Be₃P₄O₁₃ [P4₁2₁2] by r2SCAN => magnetic moment 0.00 μB per atom